Task: estimate the r²SCAN molecular dynamics result for the As PKA in InGaAs2 (CuAu-type ordered zincblende, Ga_2In_2 first-neighbour shell, 144 atoms, T = 0 K, direction [0.53 -1 -0.79] at 57° to the closest bond, passing 1.5 Å from the In atom 4.7 Å ahead, one MD run with a 11.9 eV recoil).
Answer: number of surviving As vacancies 1, number of surviving Ga vacancies 0.00, number of surviving In vacancies 0.00, final count of defect atoms (interstitials + shifted atoms + antisites) 1, number of replacement atoms (excluding antisites) 0.00 and final PKA displacement 5.6 Å